DFT results

Within RPBE, the (0001) surface of hexagonal ZrTi2N (zirconium titanium nitride) [#194] (slab: large) is found to have an E_ads(H) from RPBE of -1.26 eV, a ΔE_ads(OH) at the RPBE level of -2.304 eV and an energy of adsorption of H minus that of OH using the Hammer–Hansen–Nørskov revised PBE (RPBE) functional of 1.04 eV.